Simulation summary

SnMgO2 [P4mm, tetragonal]; PBE+D3(BJ); atomic volume 17.1 Å³/atom
Hg2SSe [P3m1, trigonal]; Stillinger-Weber (force field) (remark: without LO-TO splitting); maximum zone-center phonon frequency (no LO-TO splitting) 339 cm⁻¹
HgCd2S2Se [Imm2, orthorhombic]; SevenNet-0+D3(BJ) (machine-learned potential) (remark: without LO-TO splitting); maximum zone-center phonon frequency (no LO-TO splitting) 275 cm⁻¹
PbZn4S5 [I4/mmm, tetragonal]; DFT-PBEsol; mass density 5.780 g/cm³; average distance from each atom to its closest neighbor 2.454 Å; lattice parameter a 3.761 Å; lattice constant c 25.55 Å; mean distance between the zinc site and the 6 closest atoms 2.605 Å
WSiC2 [P6_3mc, hexagonal], uniaxial strain ∥ [11-20]: +3%, transverse dimensions constant; DFT (r2SCAN); N(E) within ~0.2 eV of EF 0.313 states/eV per atom
AuAg9In2 [P4/mmm], +1.2% biaxial strain in the (100) plane; DFT-PBEsol; mean in-plane stress (negative in compression) 1.412 GPa
GaAlAsSb [P3m1, trigonal], (0001)-plane biaxial strain: +0.8%; PET-OMat-S (machine-learned potential); atomic volume 27.0 Å³/atom
SnZrO3 [P4mm, tetragonal]; DFT (r2SCAN); formation enthalpy -2.64 eV/atom
BaSrSb4O12 [P2/m], -1.5% biaxial strain in the (001) plane; DFT-PBE; maximum first-shell Ba–neighbour separation r_max 2.682 Å; lattice strain Δd/d0 of the (001) planes 1.393 %
CuPt-ordered InGaSb2, (11-20)-plane biaxial strain: +2%; DFT (r2SCAN); N(E) within ~0.2 eV of EF 0.011 states/eV per atom
LaV4Ag3O12 [C2/m, monoclinic]; DFT (r2SCAN); largest local spin magnetic moment μ_spin 0.780 Bohr magnetons
KLuTi2O6 [Amm2, orthorhombic]; DFT-PBE; hole effective mass (harmonic mean over directions) 1.536 m_e